Computed values

Compound, Symmetry, Method, Volume [Å³ per atom]
monoclinic Pd4Au2Cu5, "C2/m, no. 12", r2SCAN, 14